Simulation summary

When monoclinic molybdenum oxytrichloride (MoOCl<sub>3</sub>) [C2] is calculated with r2SCAN+rVV10, the theoretical widest DOS gap near the Fermi level E<sub>F</sub> is 1.040 eV and the theoretical highest occupied to lowest unoccupied eigenvalue gap is 0.697 eV.

When hexagonal TaCrGe [P-62m] is calculated with DFT-PBEsol, the softest optical mode frequency at q = 0 (negative if unstable) is 86.21 cm^-1.

We ran rMS-RPBEl on tetragonal Sc<sub>5</sub>RhAu<sub>4</sub> [P4/mmm] and found that its density of states within about 0.4 eV of the Fermi energy is 0.652 states/eV per atom.

We ran HSEsol on the tetragonal Hf<sub>2</sub>Pt<sub>2</sub>InSb(1 1 0) surface [I-42d] (4.5 Å thick layer) and found that its ionization energy is 4.21 eV.

We ran DFT-r2SCAN on KAuCl2 [C2/m] and found that its shortest interatomic contact is 2.275 angstrom.

When the (100) surface of Ba4As2O [I4mm] (5.1 Å film) is calculated with DFT-PBEsol, the surface formation energy is 0.37 J/m^2.

We ran PET-OMAD-S (machine-learned potential) on orthorhombic Y<sub>2</sub>Au [Pnma] and found that its formation energy from the elements is -0.66 eV per atom.

We ran PET-OMAD-S (machine-learned potential) on the Mg-La-Sc-Pd compound MgLaSc2Pd4 [#166] (remark: without LO-TO splitting) and found that its highest Γ-point phonon frequency is 312 cm^-1.

When a sheet of Ta2W2O11 [R-3m] (1 layer) is calculated with HSE06+D3(BJ) (remark: doubtful: it includes the strain energy of another functional's geometry), the formation energy from the elements is -2.33 eV per atom.

We ran HISS+SOC on the (110) surface of Ga2SnTe [I-42d] (13.1 Å film) (remark: doubtful: it includes the strain energy of another functional's geometry) and found that its surface formation energy is 0.53 J/m^2.

When tetragonal Pb<sub>3</sub>SnSe<sub>3</sub>Te [P4mm] is calculated with DFT-r2SCAN, the cell volume per atom is 30.6 Å³ per atom.

We ran DFT-PBEsol on monoclinic Mg<sub>3</sub>AlPb<sub>11</sub>S<sub>15</sub> [Cm] and found that its a-axis length is 6.985 angstrom, its b is 11.93 angstrom and its c lattice constant is 16.96 angstrom.